Simulation summary

Task: estimate the DFT-r2SCAN result for a (001) slab of Mo-Ru-Al compound MoRu6Al5 (Immm, #71) (6.3 Å film).
Answer: work function 4.7 eV

Q: What does TM give for a (010) slab of Ir-Rh compound Ir2Rh3 (P2_1/m, #11) (3.8 Å film)?
A: The work function is 5.4 eV.

Task: estimate the DFT-r2SCAN result for a (10-11) slab of Rh-Pt-Ga compound RhPt2Ga2 (P-3m1, #164) (8.8 Å film).
Answer: work function 5.1 eV

Q: What does DFT-HSE06 give for a film with its surfaces parallel to the (11-20) planes of Ag-Al compound Ag3Al (about 9 Å thick) (remark: doubtful)?
A: The work function is 4.2 eV.

Task: estimate the DFT-r2SCAN result for ordered CaGa1.5Al0.5(010) (Cm, #8) (4.5 Å film).
Answer: work function 3.7 eV

Q: What does DFT-PBEsol give for a (110) slab of Sc-Ru-Pd compound Sc2RuPd (P4/mmm, #123) (9.1 Å film)?
A: The work function is 4.0 eV.

Q: What does v2-sregTM give for a (110) slab of Rh-Pt-Al compound RhPt2Al3 (P4/mmm, #123) (4.1 Å film)?
A: The work function is 5.0 eV.

Task: estimate the DFT-r2SCAN result for a (110) slab of Ta-Rh-Cu-Ga compound TaRhCuGa (F-43m, #216) (8.6 Å film) (remark: doubtful).
Answer: work function 4.7 eV

Task: estimate the HISS+SOC result for a (100) slab of NbTe4 (niobium telluride) (P4/mcc, #124) (19.5 Å film).
Answer: work function 5.0 eV

Task: estimate the DFT-PBEsol result for a film with its surfaces parallel to the (110) planes of Pt-Ag compound Pt3Ag7 (about 9 Å thick ({111} on the underlying cubic axes), with Au for the outermost Ag).
Answer: work function 5.4 eV

Task: estimate the DFT-r2SCAN result for the (11-20) surface of TaRuGe (P-6m2) (6.4 Å film).
Answer: work function 4.6 eV

Task: estimate the DFT-r2SCAN result for a (001) slab of La-Pd-Ag compound La4Pd2Ag5 (P2/m, #10) (8.9 Å film).
Answer: work function 3.7 eV

Q: What does optB88-vdW give for the (110) surface of Pd7Au3 (C2/m) (7.6 Å film)?
A: The work function is 5.2 eV.

Task: estimate the HISS result for the (11-20) surface of BaRhTeO6 (P312) (7.8 Å film) (remark: doubtful: this k-mesh is coarse for a metal).
Answer: work function 5.7 eV

Task: estimate the WC result for a (110) slab of Mg-Au-Zn compound Mg3AuZn2 (P4/mmm, #123) (4.7 Å film) (remark: doubtful: the cells may differ in a second way, such as a distortion that only some of them made, so their differences needn't come from the stated change).
Answer: work function 3.9 eV

Task: estimate the r2SCAN+SOC result for a (11-20) slab of HfTi2C2 (hafnium titanium carbide) (R-3m, #166) (4.7 Å film).
Answer: work function 3.3 eV